First-principles data

Compound  Case  Functional  Calculated ε(lowest unoccupied) − ε(highest occupied) [eV]  Cell spin magnetic moment [μB]
monoclinic Ag<sub>2</sub>CO<sub>3</sub>  point defect Ru<sub>Ag</sub>, 1 in 12  HSE12s  1.079  3